Simulation summary

Compound & Symmetry & System & Method & Bond length r(B–Si) at the defect centre (64-site cell, one-point Brillouin-zone sampling) [Å] \\
\hline
diamond-cubic Ge & Fd-3m & B on Ge's site next to Si on Ge's site, at the measured lattice, charge -1, C3v symmetry & RPBE & 2.069 \\